[mTASK] zircon-type CrLuO4: magnetization M = 0.17 Bohr magnetons per atom
[r2SCAN] rutile RuO2: second-order elastic constant C33 = 576.7 GPa, second-order elastic constant C44 = 121.9 GPa, Poisson's ratio from the Hill-averaged bulk and shear moduli = 0.337
[r2SCAN] rhombohedral PtIr3Ba2 in R-3m: second-order elastic constant C33 = 202.9 GPa, second-order elastic constant C44 = 57.06 GPa, maximum phonon frequency at Γ (simulation cell) = 159.2 cm^-1, Poisson's ratio from the Hill-averaged bulk and shear moduli = 0.353, isotropic aggregate V_P = 3.732 km/s, transverse wave speed c_T in a polycrystalline solid = 1.780 km/s
[HSE06] trigonal BaGe2 in P-3m1: calculated E_gap = 0.00 eV [observed: BaGe2 (orthorhombic, Pnma): band gap = 1.0 eV]